{"compound": "Ti4RuPd", "space_group": "P4/mmm", "system": "-1% biaxial strain in the (001) plane", "method": "r2SCAN", "lattice strain perpendicular to the (001) planes [%]": 1.086}
{"compound": "monoclinic Ta2Ti4CN2", "space_group": "C2", "method": "SevenNet-0 (machine-learned potential)", "K_0 [GPa]": 232}
{"compound": "Cu2Ni3Sn2", "space_group": "R-3m", "method": "PBEsol", "K_0 [GPa]": 136}
{"compound": "AuGeTe4", "space_group": "C2/m", "system": "+1.2% biaxial strain in the (010) plane", "method": "rev-vdW-DF2", "average DOS within approximately ±0.2 eV of the Fermi level [states/eV per atom]": 0.581, "E(ε) − E(0) [meV per atom]": 1.925, "average in-plane stress (tensile positive) [GPa]": 0.888}
{"compound": "zinc-blende BP", "space_group": "F-43m", "system": "+3% shear strain between [110] and [001]", "method": "SevenNet-0 (machine-learned potential)", "minimum optical phonon frequency ω_min at the Γ point (imaginary modes negative) [cm^-1]": 570.3}
{"compound": "alpha-NaFeO2-type SrHfN2", "method": "GW (G0W0 from r2SCAN)", "computed band gap [eV]": 0.89}
{"compound": "tetragonal Al5PSb4", "space_group": "I-4", "system": "-2.4% biaxial strain in the (001) plane", "method": "PBEsol", "remark": "without LO-TO splitting", "maximum zone-center phonon frequency (no LO-TO splitting) [cm^-1]": 406}
{"compound": "rhombohedral Mg2Zn2S3Te", "space_group": "R3m", "system": "+0.75% biaxial strain in the (0001) plane", "method": "r2SCAN", "atomic volume [Å^3/atom]": 23.7}
{"compound": "rhombohedral RuSi (ruthenium silicide)", "space_group": "R-3m", "method": "HSE06", "average DOS within approximately ±0.4 eV of the Fermi level [states/eV per atom]": 0.109}
{"compound": "monoclinic NaLiZrSe3 (sodium lithium zirconium selenide)", "space_group": "C2/m", "system": "-0.8% biaxial strain in the (001) plane", "method": "PET-MAD-S 1.6 (machine-learned potential)", "remark": "without LO-TO splitting", "maximum zone-center phonon frequency (no LO-TO splitting) [cm^-1]": 287}
{"compound": "tetragonal Cs2SnCl2I2", "space_group": "I4/mmm", "method": "PBEsol", "effective mass of electrons [mₑ]": 0.24}
{"compound": "BaPtAuGe2", "space_group": "I-4m2", "method": "r2SCAN+SOC", "average DOS within approximately ±0.2 eV of the Fermi level [states/eV per atom]": 0.523}
{"compound": "TaRhZn2", "space_group": "P4mm", "method": "PET-OMat-S (machine-learned potential)", "elastic constant C44 [GPa]": 80.07, "VRH Poisson's ratio": 0.337, "polycrystalline longitudinal sound velocity [km s⁻¹]": 4.103, "S-wave velocity of the polycrystalline material [km s⁻¹]": 2.034, "θ_D from elastic constants [K]": 273.8}
{"compound": "rhombohedral RbBiSeTe", "space_group": "R3m", "method": "r2SCAN+rVV10", "atomic volume [Å^3/atom]": 34.8}
{"compound": "Mn5Ru", "space_group": "Cmmm", "method": "PBEsol", "remark": "doubtful", "average DOS within approximately ±0.2 eV of the Fermi level [states/eV per atom]": 1.168, "spin polarization near the Fermi level [%]": -5.66, "G_Hill [GPa]": 118.7, "isotropic Young's modulus in the Voigt–Reuss–Hill (VRH) scheme [GPa]": 291.3, "largest atomic spin magnetic moment [Bohr magnetons]": 1.894, "VRH Poisson's ratio": 0.227}
{"compound": "1T-VSe2", "space_group": "P-3m1", "system": "+3% shear strain between [1-100] and [11-20]", "method": "rVV10", "magnetization M [μB/atom]": 0.26}